With HSE06 on r2SCAN geometries, we obtain for a Ga atom (neighbours O at 1.84, 1.84, 1.89, 1.98 and 2.15 Å; nearest metal Zn at 3.03 Å; 2.56 Å from the defect) at interstitial H (charge +1; as a hydroxyl; nearest metals Zn at 2.4 Å, Ga at 2.6 Å, Ga at 2.6 Å, In at 3.1 Å and Zn at 3.2 Å) in underdense amorphous InGaZnO₄ of density 5.53 g/cm³ (remark: such values missed their lab check; a learned potential made the glass) a quadrupole interaction constant C_Q of the ⁷¹Ga nucleus of -22.0 MHz and an asymmetry ηQ of the quadrupole coupling tensor of 0.88.